[LAK on r2SCAN geometries] amorphous InGaO_x (In/Ga = 1/5), O atom (bonded to 3 Ga; 2.78 Å from the defect) at an O vacancy holding one H (charge -1; as H on metal; the missing O was bonded to 1 In and 2 Ga; nearest metals Ga at 1.7 Å, In at 1.9 Å, Ga at 2.1 Å, Ga at 3.1 Å and Ga at 3.6 Å) (remark: such values missed their lab check; a learned potential made the glass; metals trap two of the electrons, and in HSE06 such forms are almost never as stable as charge +1): quadrupole coupling C_Q of ¹⁷O = 4.27 MHz
[GGA-PBEsol] 3C-silicon carbide [F-43m, No. 216], C-site Fe, q = +3, 3 unpaired spins, Fe relaxed into an interstitial-vacancy-like geometry (remark: from a small supercell, whose images affect the defect strongly): distance from Fe to C (the 3 nearest C among the neighbors of Fe and of its starting site) = 2.00 Å, stretching force constant between Fe and C (the 3 nearest C among the neighbors of Fe and of its starting site) = 7.9 eV/Å², distance from Fe to Si (the 3 nearest Si among the neighbors of Fe and of its starting site) = 2.22 Å, stretching force constant between Fe and Si (the 3 nearest Si among the neighbors of Fe and of its starting site) = 9.8 eV/Å², distance from Fe to Si (the 4th to 6th nearest Si among the neighbors of Fe and of its starting site) = 2.45 Å, stretching force constant between Fe and Si (the 4th to 6th nearest Si among the neighbors of Fe and of its starting site) = 4.7 eV/Å²
[LAK on r2SCAN geometries] Ta-substituted In2O3 (Ia-3, 1.56% of In atoms replaced, dopant density 4.8×10²⁰ cm⁻³), periodically repeated neutral dopants, site with 6 O neighbors and point symmetry 2, r2SCAN lattice constants of the pristine host, no SOC (remark: not checked against measurements; another form is close in energy, and other methods may prefer it): band velocity relative to the undoped band's (corrected for the array's band folding, at the Fermi surface) = 0.99, spectral weight kept by the unfolded band (at the Fermi surface) = 98 %, share of the band on Ta (at the Fermi surface) = 0.4 %, share of the band on the replaced atom before doping (at the Fermi surface) = 0.9 %
[LAK on r2SCAN geometries] amorphous In-Ga-Zn oxide (In:Ga:Zn = 1:3:6), O atom (bonded to 1 In and 2 Zn; 2.92 Å from the defect) at interstitial H (charge -1; as H on metal; nearest metals Zn at 1.6 Å, Zn at 1.7 Å, Zn at 2.9 Å, Zn at 3.1 Å and Zn at 3.2 Å) (remark: such values missed their lab check; a learned potential made the glass; usually not the lowest form at this charge; includes a lasting rearrangement of the glass): quadrupole coupling C_Q of ¹⁷O = 4.22 MHz
[one-shot HSE06 on r2SCAN+rVV10 orbitals and geometries] substrate-free ZrO2 film 6 cation layers thick, cut parallel to the (001) plane of the monoclinic P21/c crystal, 2×1 cell, bare, doped with 1 N for O and 1 F for O per 54 Å² cell, dopants in the outermost cation layer (remark: not checked against measurements): solution energy (taking up HF and NH3 and giving off H2O) = 0.910 eV per N
[HSE06 on r2SCAN geometries] amorphous InZnO_x (In/Zn = 5/1), In atom (neighbours O at 2.14, 2.15, 2.19, 2.20, 2.25 and 2.32 Å; nearest metal In at 3.27 Å; 2.37 Å from the defect) at interstitial H (charge +1; as a hydroxyl; nearest metals Zn at 2.3 Å, In at 2.4 Å, In at 2.4 Å, In at 2.6 Å and In at 3.7 Å) (remark: such values missed their lab check, which had only other elements; a learned potential made the glass): quadrupole coupling C_Q of ¹¹⁵In = 132 MHz, field-gradient asymmetry η = 0.57
[LAK on r2SCAN geometries] Si-doped MgZnO2 (Pmc2₁) with 3.12% of the Mg sites replaced by Si (6.6×10²⁰ cm⁻³), ordered alloy, neutral dopants in a periodic supercell, undoped r2SCAN lattice parameters, without SOC (remark: the same calculation in HSE06 missed its lab check; the Fermi level is uncertain): Fermi level above the valence band edge = 3.837 eV, rise of the absorption edge = 0.992 eV
[HSE06 on r2SCAN geometries] amorphous Ga-Zn oxide (Ga:Zn = 2:1), O atom (bonded to 3 Ga; 4.00 Å from the defect) at interstitial H (charge -1; as a hydroxyl; nearest metals Ga at 2.4 Å, Ga at 2.4 Å, Ga at 2.7 Å, Zn at 2.8 Å and Ga at 3.1 Å) (remark: such values missed their lab check; a learned potential made the glass; metals trap two of the electrons; includes a lasting rearrangement of the glass): quadrupole coupling C_Q of ¹⁷O = 6.02 MHz
[PBEsol ΔSCF on r2SCAN+rVV10 geometries] clean Cu(111) surface, Cl atom (bonded to 3 Cu of the surface) of reacted WO2Cl2 (split into ClO2W (on Cu) and Cl (on Cu)), surface coverage 1.14 nm⁻² (remark: its lab check passed, but had no case like this; other products may be lower): core-level Cl 2p3/2 binding energy (from the Fermi level, calibrated to one measured line) = 198.37 eV
[rev-vdW-DF2] SiH(CH3)3(a) → SiH(CH3)2(a) + CH3(a) on fluorine-precovered ruthenium (0001) at 11.8 F nm⁻², surface cell area 1.02 nm² (remark: this method missed its lab check on clean surfaces' barriers; only an estimate, as no saddle converged; the clean surface's value is doubtful): energy of the transition state less that on the clean surface, both relative to the gas = 0.63 eV
[r2SCAN+rVV10] GaAs(110) + 1.5 Br/nm² (adsorbed on the bare surface), 1.35 nm² surface cell (remark: this method missed its lab check on level shifts): shift of the vacuum level from the unmodified surface (against the potential deep in the slab) = 0.38 eV
[CCSD(T) with measured sublimation enthalpies and rev-vdW-DF2's formation energy of the solid] net deposition reaction 5TiCl4(g) + 13SiH3CH3(g) = Ti5Si3(s) + 10SiCl2(g) + 13H2(g) + 13CH4(g): reaction enthalpy at 298 K = 11.27 eV